First-principles data

According to DFT-PBEsol, the Sb<sub>3</sub>Sn<sub>3</sub>Ti<sub>10</sub>(10-12) surface (space group P-62m) has a vacuum work function of 4.20 eV.

At the DFT-r2SCAN level, BaCa2Ti2H14 (space group I4/mmm) shows a magnetic moment per atom of 0.00 μB per atom.

At the DFT-r2SCAN level, the (114) surface of Ni7AlAs2 (space group I4/mmm) (no spin) shows a vacuum work function of 4.86 eV.

According to DFT-HSE06, B<sub>2</sub>C<sub>2</sub>Mg (space group Pnnm) has a calculated band gap of 2.25 eV.

At the DFT-r2SCAN level, GeO<sub>4</sub>Sn (space group I-4) shows a mean atomic volume of 18.8 Å³/atom.

According to DFT-HSE06, HfO<sub>6</sub>Si<sub>2</sub> (space group C2/c) has a calculated direct gap E<sub>g</sub>^dir of 7.52 eV.

At the DFT-r2SCAN level, Na<sub>2</sub>O<sub>3</sub>Zn<sub>2</sub> (space group P4<sub>3</sub>2<sub>1</sub>2) shows a heat of formation of -1.58 eV/atom.

At the DFT-r2SCAN level, Fe10GaB3 (space group Fm-3m) shows a mass density of 7.29 g/cm3, a ΔE vs. competing phases of 103 meV/atom, a cohesive energy E<sub>c</sub> of 4.95 eV/atom and a total DOS at the Fermi energy of 0.41 per eV per atom.

According to DFT-r2SCAN, B<sub>4</sub>Co<sub>4</sub>Sr (space group P4<sub>2</sub>/n) has a mass density of 6.45 g/cm3, a ΔE vs. competing phases of 38 meV/atom, a cohesive energy E<sub>c</sub> of 5.30 eV/atom and a total DOS at the Fermi energy of 0.32 per eV per atom.

At the DFT-HSE06 level, Ag<sub>2</sub>AlBS<sub>4</sub> (space group I-4) shows a calculated band gap of 3.23 eV.

At the DFT-r2SCAN level, Li2W2O7 (space group P-1) shows a magnetic moment per atom of 0.00 μB per atom.

According to DFT-HSE06, Ge<sub>2</sub>N<sub>3</sub>Na (space group Cmc2<sub>1</sub>) has a calculated band gap of 4.01 eV.